Computed values

BaAu2Ga2 (space group I4/mmm), +0.75% [001] uniaxial strain; HSE06; density of states within about 0.2 eV of the Fermi level 0.467 states/eV per atom; energy relative to the unstrained cell 0.135 meV/atom; uniaxial stress, positive in tension 0.267 GPa
VIrMn (space group P6_3/mmc); mBEEF; density of states within about 0.2 eV of the Fermi level 1.085 states/eV per atom
Ta2V2CN (space group P-3m1); HSE06; density of states within about 0.2 eV of the Fermi level 0.330 states/eV per atom; shear modulus (Hill average) 136.8 GPa; Young's modulus (Hill average) 349.7 GPa; elastic constant C11 498.6 GPa; elastic constant C12 139.3 GPa; elastic constant C13 146.5 GPa
In2BNP2 (space group Cm), -2.25% uniaxial strain along [001]; revTPSS; density of states within about 0.2 eV of the Fermi level 0.039 states/eV per atom
CaLaPdZn2 (space group Imm2), (100) in-plane biaxial strain of +2.4%, no out-of-plane cell relaxation; r²SCAN+SOC; density of states within about 0.2 eV of the Fermi level 0.673 states/eV per atom; energy relative to the unstrained cell 9.684 meV/atom; mean in-plane stress, positive in tension 2.691 GPa
ZrMoC2 (space group R3m); mBEEF; density of states within about 0.2 eV of the Fermi level 0.058 states/eV per atom
PtAgCu2 (space group Cmmm); HSE06; density of states within about 0.2 eV of the Fermi level 0.215 states/eV per atom; mean Fermi velocity 10.26 10⁵ m/s
AuAsTe4 (space group C2/m), at 1.5 GPa; optB88-vdW; density of states within about 0.2 eV of the Fermi level 0.503 states/eV per atom
HfAlSe (space group P4/nmm), keeping the HfGaSe lattice; HSE06; density of states within about 0.2 eV of the Fermi level 0.259 states/eV per atom
W2MnRu (space group Fm-3m); HSE12 (remark: doubtful: the cell isn't fully relaxed); density of states within about 0.2 eV of the Fermi level 0.689 states/eV per atom; spin polarisation near the Fermi level 39.61 %; largest spin moment on one atom 3.698 μB
TaWS3Te (space group P3m1); GW (G₀W₀@PBE); density of states within about 0.2 eV of the Fermi level 0.393 states/eV per atom
CaSc2Te3 (space group P-3m1); LDA; density of states within about 0.2 eV of the Fermi level 0.458 states/eV per atom